Calculated properties

Calculations on tetragonal Nb₂Ir₆Al₃Si in #107 with GAM (remark: doubtful) yield an alloy formation enthalpy from the P4/mmm parent compounds NbIr₃Al₂ and NbIr₃Si₂ of -29.78 meV atom⁻¹.